DFT results

amorphous-phase In2O3, O atom (bonded to 4 In; 2.87 Å from the defect) at interstitial H (charge -1; as H on metal; nearest metals In at 1.8 Å, In at 2.0 Å, In at 2.8 Å, In at 3.2 Å and In at 3.3 Å) by LAK on r2SCAN geometries (remark: such values missed their lab check; a learned potential made the glass; usually not the lowest form at this charge) -> NQCC C_Q for ¹⁷O -1.84 MHz
a-InGaZnO4 model prepared by cooling at 270 K/ps, O atom (bonded to 1 In and 3 Zn; 3.10 Å from the defect) at interstitial H (charge +1; as a hydroxyl; nearest metals Ga at 2.3 Å, Ga at 2.7 Å, Zn at 2.7 Å, In at 2.8 Å and Zn at 3.0 Å) by HSE06 on r2SCAN geometries (remark: such values missed their lab check; a learned potential made the glass) -> NQCC C_Q for ¹⁷O 3.71 MHz
amorphous 1:3:6 indium-gallium-zinc oxide, O atom (bonded to 4 Zn; 3.80 Å from the defect) at interstitial H (charge +1; as a hydroxyl; nearest metals Zn at 2.4 Å, Zn at 2.5 Å, Zn at 2.5 Å, Zn at 2.6 Å and Ga at 2.8 Å) by DFT-r2SCAN (remark: such values missed their lab check; a learned potential made the glass) -> NQCC C_Q for ¹⁷O 3.25 MHz, η (EFG) 0.56
amorphous-phase Ga2O3, O atom (bonded to 4 Ga; to 3 Ga without the defect; 3.56 Å from the defect) at an O vacancy holding two H (charge +2; as one H on metal and a hydroxyl; the missing O was bonded to 3 Ga; nearest metals Ga at 1.8 Å, Ga at 1.8 Å, Ga at 2.6 Å, Ga at 3.1 Å and Ga at 3.5 Å) by DFT-r2SCAN (remark: such values missed their lab check; a learned potential made the glass; the sign means little, as η is near 1) -> NQCC C_Q for ¹⁷O 2.40 MHz, η (EFG) 0.92
amorphous 4:2:3 indium-gallium-zinc oxide, O atom (bonded to 2 In and 2 Zn; 3.37 Å from the defect) at interstitial H (charge -1; as a hydroxyl; nearest metals Zn at 2.3 Å, Zn at 2.5 Å, Zn at 2.7 Å, In at 2.7 Å and In at 2.8 Å) by DFT-r2SCAN (remark: such values missed their lab check; a learned potential made the glass; it may ionize in a larger cell; metals trap two of the electrons, and in HSE06 such forms are almost never as stable as charge +1) -> NQCC C_Q for ¹⁷O 2.81 MHz, η (EFG) 0.87
amorphous In-Ga-Zn oxide (In:Ga:Zn = 4:1:1), O atom (bonded to 2 In and 1 Zn; 3.17 Å from the defect) at interstitial H (charge -1; as H on metal; nearest metals In at 1.8 Å, In at 2.1 Å, Zn at 2.2 Å, Zn at 2.8 Å and Ga at 3.0 Å) by LAK on r2SCAN geometries (remark: such values missed their lab check; a learned potential made the glass; the structure isn't a minimum in HSE06; usually not the lowest form at this charge) -> NQCC C_Q for ¹⁷O 1.93 MHz
amorphous In-Zn mixed oxide with a molar In-to-Zn ratio of 1:3, O atom (bonded to 4 Zn; 3.81 Å from the defect) at an O vacancy holding one H (charge +1; as H on metal; the missing O was bonded to 1 In and 3 Zn; nearest metals Zn at 1.9 Å, In at 2.1 Å, Zn at 2.3 Å, Zn at 2.8 Å and Zn at 3.2 Å) by DFT-r2SCAN (remark: such values missed their lab check; a learned potential made the glass) -> NQCC C_Q for ¹⁷O 1.36 MHz, η (EFG) 0.80
amorphous In-Ga oxide (In:Ga = 3:1), O atom (bonded to 1 In and 2 Ga; 3.73 Å from the defect) at interstitial H (charge -1; as a hydroxyl; nearest metals In at 2.6 Å, In at 2.6 Å, In at 2.7 Å, Ga at 2.8 Å and Ga at 2.9 Å) by LAK on r2SCAN geometries (remark: such values missed their lab check; a learned potential made the glass; it may ionize in a larger cell; metals trap two of the electrons, and in HSE06 such forms are almost never as stable as charge +1) -> NQCC C_Q for ¹⁷O 5.64 MHz
amorphous In-Ga-Zn oxide (In:Ga:Zn = 3:1:1), O atom (bonded to 1 In, 1 Ga and 1 Zn; 3.25 Å from the defect) at interstitial H (charge +1; as a hydroxyl; nearest metals Zn at 2.4 Å, Zn at 2.4 Å, In at 2.6 Å, Zn at 2.8 Å and Zn at 2.9 Å) by LAK on r2SCAN geometries (remark: such values missed their lab check; a learned potential made the glass) -> NQCC C_Q for ¹⁷O 4.04 MHz
amorphous In-Ga-Zn oxide (In:Ga:Zn = 1:3:2), O atom (bonded to 1 In and 2 Ga; 3.35 Å from the defect) at an O vacancy holding one H (charge -1; as H on metal; the missing O was bonded to 2 In and 1 Ga; nearest metals In at 1.4 Å, In at 1.8 Å, Ga at 2.3 Å, Zn at 3.4 Å and Zn at 3.4 Å) by LAK on r2SCAN geometries (remark: such values missed their lab check; a learned potential made the glass; metals trap two of the electrons, and in HSE06 such forms are almost never as stable as charge +1) -> NQCC C_Q for ¹⁷O 4.94 MHz
amorphous In-Ga mixed oxide with a molar In-to-Ga ratio of 1:1, O atom (bonded to 1 In and 2 Ga; 2.76 Å from the defect) at interstitial H (charge +1; as a hydroxyl; nearest metals Ga at 2.4 Å, In at 2.6 Å, In at 2.6 Å, In at 2.9 Å and In at 3.2 Å) by HSE06 on r2SCAN geometries (remark: such values missed their lab check; a learned potential made the glass) -> NQCC C_Q for ¹⁷O 5.70 MHz
amorphous 2:1:1 indium-gallium-zinc oxide, O atom (bonded to 1 In and 2 Ga; 3.17 Å from the defect) at an O vacancy holding two H (charge 0; as two H on metals; the missing O was bonded to 4 In; nearest metals In at 1.9 Å, In at 2.4 Å, In at 2.6 Å, In at 3.5 Å and In at 3.6 Å) by LAK on r2SCAN geometries (remark: such values missed their lab check; a learned potential made the glass; includes a lasting rearrangement of the glass) -> NQCC C_Q for ¹⁷O 4.87 MHz